SevenNet-0 (machine-learned potential) predicts that neutral magnesium on the lanthanum site (Mg_La) (site 2 of 2) in YLa₂Mg (No. 119) (36-atom cell, chemical potentials of the pure elements) has a formation energy of -0.20 eV.
HSE06 gives a neutral selenium monovacancy (V_Se) in CuTlSe (No. 129) (24-atom cell, chemical potentials of the pure elements) (remark: doubtful: it includes the strain energy of another functional's geometry) a formation energy of 2.05 eV.
HSE06 predicts that a neutral Se vacancy (next to 1 Cd and 3 Hg) in Cd5HgS3Se3 (P3m1) (48-atom cell, from the pure elements) has a formation energy of 2.25 eV.
r²SCAN+SOC predicts that a neutral Mo-on-Ir antisite in Mo6IrCu (Pm-3) (32-atom cell, from the pure elements) (remark: doubtful: it includes the strain energy of another functional's geometry) has a formation energy of 0.99 eV.
PET-OMat-S (machine-learned potential) gives a neutral platinum monovacancy (V_Pt) (site 1 of 4) in Al₂Pt₉Mg (No. 123) (48-atom cell, chemical potentials of the pure elements) a formation energy of 1.65 eV.
SevenNet-l3i5 (machine-learned potential) gives neutral nickel on the magnesium site (Ni_Mg) in Ni₃MgB (No. 221) (35-atom cell, chemical potentials of the pure elements) a formation energy of 1.36 eV.
GGA-PBEsol gives a neutral gold monovacancy (V_Au) (next to 11 Au and 1 Ti) in Au₈Ti (No. 139) (27-atom simulation cell, Au-rich chemical potentials) a formation energy of 0.71 eV.
r²SCAN+D3(BJ)-ATM gives a neutral Zr interstitial in Zr3Ge (P1) (32-atom cell, Zr-rich) (remark: doubtful: it includes the strain energy of another functional's geometry) a formation energy of 3.09 eV.
BEEF-vdW gives a neutral Pt vacancy (site 3 of 3) in BaPt3 (C2/m) (36-atom cell, Pt-rich) (remark: doubtful: it includes the strain energy of another functional's geometry) a formation energy of 1.43 eV.
PET-OMat-S (machine-learned potential) gives a neutral Y-on-Sn antisite (site 2 of 2) in Y8Sn5Bi (I-4) (28-atom cell, from the pure elements) a formation energy of 3.62 eV.
GGA-PBEsol gives a neutral tin monovacancy (V_Sn) (8-fold site) in Sn₄Ga₂In₅ (No. 12) (33-atom cell, chemical potentials of the pure elements) a formation energy of 0.38 eV.
r²SCAN+rVV10 predicts that a neutral As-on-Si antisite (site 1 of 2) in Y8Si5As (I-4) (28-atom cell, from the pure elements) has a formation energy of -1.50 eV.
GGA-PBEsol predicts that a neutral nickel monovacancy (V_Ni) in Ni₃Pt₃Mo (No. 176) (28-atom cell, chemical potentials of the pure elements) has a formation energy of 1.50 eV.
SevenNet-0+D3(BJ) (machine-learned potential) predicts that a neutral arsenic monovacancy (V_As) (next to 2 Ga and 2 In) in Ga₃In₂PAs₄ (No. 8) (30-atom cell, chemical potentials of the pure elements) has a formation energy of 1.88 eV.
r²SCAN gives a neutral lanthanum interstitial (Laᵢ) in W₂ZnLa₂Ba₂O₁₂ (No. 148) (38-atom cell, chemical potentials of the pure elements) a formation energy of 2.47 eV.
GGA-PBEsol gives a neutral antimony monovacancy (V_Sb) (next to 2 Al and 2 Ga) in Al₂Ga₄P₃Sb₃ (No. 6) (24-atom cell, chemical potentials of the pure elements) a formation energy of 2.58 eV.
GGA-PBEsol gives a neutral bismuth monovacancy (V_Bi) in BiZrHf (No. 107) (27-atom cell, chemical potentials of the pure elements) a formation energy of 3.21 eV.
MS-PBEl predicts that neutral phosphorus on the antimony site (P_Sb) in Sc₂Ca₂Sb₂P (No. 139) (35-atom cell, chemical potentials of the pure elements) (remark: doubtful: it includes the strain energy of another functional's geometry) has a formation energy of 0.09 eV.
SevenNet-0 (machine-learned potential) predicts that a neutral zinc monovacancy (V_Zn) (site 3 of 3) in GaZn₃ScO₆ (No. 160) (33-atom cell, chemical potentials of the pure elements) has a formation energy of 5.26 eV.
MACE-MPA-0 (machine-learned potential) predicts that a neutral oxygen monovacancy (V_O) in CdSb₂O₆ (No. 162) (27-atom cell, chemical potentials of the pure elements) has a formation energy of 4.03 eV.
r²SCAN+D3(BJ) gives a neutral Sb interstitial in AuSnSb (P3m1) (27-atom cell, from the pure elements) (remark: doubtful: it includes the strain energy of another functional's geometry) a formation energy of 0.45 eV.
GGA-PBEsol predicts that a neutral P vacancy (next to 1 P and 4 Re) in Re3P4 (P-1) (35-atom cell, Re-rich) has a formation energy of 2.82 eV.
GGA-PBEsol gives neutral copper on the zinc site (Cu_Zn) in Zn₃Cu₂Hf₃ (No. 189) (24-atom cell, chemical potentials of the pure elements) a formation energy of 0.23 eV.
GGA-PBEsol predicts that a neutral Cs vacancy in CsLiMgS2 (C2/m) (30-atom cell, from the pure elements) has a formation energy of 3.62 eV.
PET-OMAD-S (machine-learned potential) gives a neutral S-on-Se antisite (site 1 of 5) in Ta2W3S5Se5 (Cm) (30-atom cell, from the pure elements) (remark: doubtful: it includes the strain energy of another functional's geometry) a formation energy of -0.44 eV.
MACE-MPA-0 (machine-learned potential) predicts that a neutral tellurium monovacancy (V_Te) (site 2 of 2) in Ba₄SeTe₃ (No. 65) (32-atom cell, chemical potentials of the pure elements) has a formation energy of 3.62 eV.
r²SCAN gives a neutral As vacancy (site 3 of 3) in Ga9NAs8 (P31m) (36-atom cell, from the pure elements) a formation energy of 3.10 eV.
GGA-PBEsol predicts that neutral copper on the cobalt site (Cu_Co) in Cu₄Ni₃Co (No. 115) (32-atom cell, chemical potentials of the pure elements) has a formation energy of -0.48 eV.
r²SCAN gives a neutral selenium monovacancy (V_Se) in a sheet of ZrSeTe (36-atom cell, chemical potentials of the pure elements) a formation energy of 3.11 eV.
MS-B86bl predicts that a neutral Pd-on-Bi antisite in Bi2Pd (Fm-3m) (24-atom cell, Pd-rich) (remark: doubtful: it includes the strain energy of another functional's geometry) has a formation energy of 0.69 eV.
HSE06 gives a neutral nitrogen monovacancy (V_N) (5-fold site) in Hf₆ScN₈ (No. 225) (60-atom cell, chemical potentials of the pure elements) (remark: doubtful: it includes the strain energy of another functional's geometry) a formation energy of 3.36 eV.
GGA-PBEsol predicts that a neutral Se vacancy (site 2 of 5) in Cd2Zn3Se5 (R3m) (40-atom cell, from the pure elements) has a formation energy of 3.56 eV.